DFT results

Ir₃Rh₃Pt₂Al₈ (#12) was studied in LDA+SOC (remark: doubtful: it includes the strain energy of another functional's geometry), where its energy relative to the Fmm2 ordering with 57% unlike pairs equals -4.328 meV/atom.